{"compound": "reaction Ni(acac)2(g) + 5 AlH3(N(CH3)3)(g) → NiAl3(s) + 2 AlH2(acac)(g) + 5 N(CH3)3(g) + 11/2 H2(g)", "system": "acac: acetylacetonate", "method": "ωB97M-V with measured sublimation enthalpies and rev-vdW-DF2's formation energy of the solid", "remark": "this method missed its lab check", "ΔH_rxn(298 K) [eV]": -4.07}
{"compound": "reaction Rh(acac)3(g) + 3/2 CH3OH(g) → Rh(s) + 3 Hacac(g) + 3/2 HCHO(g)", "system": "Hacac: acetylacetone (enol), acac: acetylacetonate", "method": "ωB97M(2) with measured sublimation enthalpies", "remark": "the same calculation in ωB97M-V missed its lab check", "ΔH_rxn(298 K) [eV]": 0.83}
{"compound": "reaction Ru(CH2CHCHCH2)(PhEt)(g) + 32 O3(g) → Ru(s) + 12 CO2(g) + 32 O2(g) + 8 H2O(g)", "system": "PhEt: ethylbenzene", "method": "CCSD(T) with measured sublimation enthalpies", "ΔH_rxn(298 K) [eV]": -118.96}
{"compound": "the reaction MoF6(g) + 3/4 Si2H6(g) → Mo(s) + 3/2 SiF4(g) + 9/4 H2(g)", "method": "ωB97M(2) with measured sublimation enthalpies", "remark": "the same calculation in ωB97M-V missed its lab check", "ΔH_rxn(298 K) [eV]": -8.37}
{"compound": "reaction IrH(PF3)4(g) + 5/2 [AlI3]2(g) + 13 H2(g) → IrAl(s) + 4 AlF3(g) + 4 PH3(g) + 15 HI(g)", "method": "CCSD(T) with measured sublimation enthalpies and rev-vdW-DF2's formation energy of the solid", "ΔH_rxn(298 K) [eV]": 7.16}
{"compound": "reaction Ni(iPr-dad)2(g) + 2 SiH3CH3(g) → NiSi2(s) + iPr-dad(g) + 5/3 CH3CHCH2(g) + CH2CCH2(g) + 2 HCN(g) + 6 H2(g)", "system": "iPr-dad: 1,4-diisopropyl-1,4-diazabutadiene", "method": "ωB97M-V with measured sublimation enthalpies and rev-vdW-DF2's formation energy of the solid", "remark": "this method missed its lab check", "ΔH_rxn(298 K) [eV]": 5.00}
{"compound": "the reaction Ir(CH2CHCH2)3(g) + 51/2 O3(g) → Ir(s) + 9 CO2(g) + 51/2 O2(g) + 15/2 H2O(g)", "method": "ωB97M-V with measured sublimation enthalpies", "remark": "this method missed its lab check", "ΔH_rxn(298 K) [eV]": -105.14}
{"compound": "reaction 3 Ir(CH2CHCH2)3(g) + 5/3 Si3H8(g) → Ir3Si5(s) + 9 CH3CHCH2(g) + 13/6 H2(g)", "method": "ωB97M-V with measured sublimation enthalpies and rev-vdW-DF2's formation energy of the solid", "remark": "this method missed its lab check", "ΔH_rxn(298 K) [eV]": -12.35}
{"compound": "formation of solid MoSi2 from MoO2Cl2(g) and 3 SiH4(g) with release of SiCl2(g), 4 H2(g) and 2 H2O(g)", "method": "ωB97M(2) with measured sublimation enthalpies and rev-vdW-DF2's formation energy of the solid", "remark": "the same calculation in ωB97M-V missed its lab check", "ΔH_rxn(298 K) [eV]": -2.03}
{"compound": "reaction Sc(Me-amd)Cp2(g) + 3 Al(CH3)3(g) → Al3Sc(s) + 21/5 CpH(g) + 2 HCN(g) + 47/5 H2(g)", "system": "Me-amd: N,N'-dimethylacetamidinate", "method": "ωB97M(2) with measured sublimation enthalpies and rev-vdW-DF2's formation energy of the solid", "remark": "the same calculation in ωB97M-V missed its lab check", "ΔH_rxn(298 K) [eV]": 10.49}
{"compound": "reaction Co(iPr-dad)2(g) + 37/2 AlH(CH3)2(g) → CoAl(s) + 35/2 AlH2(CH3)(g) + 21/2 CH3CCH(g) + 4 HCN(g) + 14 H2(g)", "system": "iPr-dad: 1,4-diisopropyl-1,4-diazabutadiene", "method": "ωB97M(2) with measured sublimation enthalpies and rev-vdW-DF2's formation energy of the solid", "remark": "the same calculation in ωB97M-V missed its lab check", "ΔH_rxn(298 K) [eV]": 36.76}
{"compound": "reaction 5 Al(N(CH3)2)3(g) + Ti(N(CH3)2)2Cl2(g) → Al3Ti(s) + 2 AlCl(g) + 17 CH3NCH2(g) + 17/2 H2(g)", "method": "ωB97M-V with measured sublimation enthalpies and rev-vdW-DF2's formation energy of the solid", "remark": "this method missed its lab check", "ΔH_rxn(298 K) [eV]": 25.33}